* Pr3SbSe3 in C2: r2SCAN+rVV10 (remark: 4f moments left out) net moment 0.00 μB/atom
* ZnTlKB<sub>2</sub>O<sub>5</sub> in P-1, #2: r²SCAN calculated band gap 3.81 eV
* Al<sub>9</sub>Zn<sub>3</sub>Ca<sub>3</sub>Te<sub>20</sub> in R3, #146: r²SCAN density 4.56 g/cm³, cohesive energy 3.29 eV/atom, states at Fermi level 0.342 per eV per atom
* Te4S5 in C2: HSE calculated least direct gap 1.91 eV
* NiGe2O6 in P42/mnm: r²SCAN net moment 0.00 μB/atom
* BeCd<sub>3</sub>Se<sub>4</sub> in P-43m, #215: NEVPT2 energy of Co²⁺'s ⁴T1(F) band 0.69 eV, energy of Co²⁺'s ⁴T1(P) band 2.29 eV
* TiNi<sub>2</sub>Si<sub>2</sub>O<sub>8</sub> in Pc, #7: r2SCAN+U density 4.16 g/cm³, energy above competing phases 64 meV/atom
* Nb<sub>15</sub>O<sub>37</sub> in C2/m, #12: r²SCAN bulk modulus 167 GPa
* AlTi<sub>2</sub>C in R-3m, #166: r²SCAN bulk modulus 144 GPa; vs experiment: AlTi2C (MAX phase, P63/mmc): bulk modulus = 144 GPa
* Hf<sub>2</sub>PbGeO<sub>8</sub> in I-42m, #121: HSE calculated least direct gap 2.77 eV, calculated band gap with spin-orbit coupling 2.67 eV
* VS2 in I-4m2, (110) surface: r²SCAN work function 5.70 eV
* CuV3O9 in C2/c: HSE calculated least direct gap 2.26 eV
* La<sub>12</sub>OCl<sub>34</sub> in Pm, #6: r²SCAN volume 27.2 Å³/atom
* NiMg<sub>4</sub>O<sub>5</sub> in Ama2, #40: r2SCAN+U density 4.14 g/cm³, energy above competing phases 81 meV/atom
* Pt<sub>3</sub>Ca<sub>2</sub>O<sub>8</sub> in R-3m, #166: r²SCAN energy of formation -1.54 eV/atom
* Sc3Si2S in Pmma: r²SCAN energy of formation -1.09 eV/atom
* PbPd<sub>2</sub>La in Pmma, #51: r²SCAN volume 23.1 Å³/atom
* Ga<sub>2</sub>MgN<sub>2</sub> in P3m1, #156, H interstitial: r²SCAN volume that one added H atom takes up 8.0 Å³, change of the cell's net moment with one H atom added 0.00 μB
* Ac<sub>3</sub>GeTe<sub>2</sub>I in I4<sub>1</sub>22, #98: r2SCAN+rVV10 energy of formation -1.53 eV/atom
* NaNbTe2 in P63/mmc: r²SCAN volume 25.5 Å³/atom
* IrRuFe<sub>2</sub> in Fm-3m, #225: r²SCAN largest atomic moment 3.29 μB, magnetisation 0.00 T, size of the spin polarisation at Fermi level 0.00 %, lead of parallel spins over the best other order -43.8 meV per magnetic atom
* AuBiS<sub>2</sub> in Pnma, #62: HSE06+D3 calculated band gap 1.33 eV
* W3Mo in Fm-3m: r²SCAN energy of formation 0.00 eV/atom
* In16SnSe8S15 in Cm, (110) surface: r²SCAN surface energy 0.31 J/m2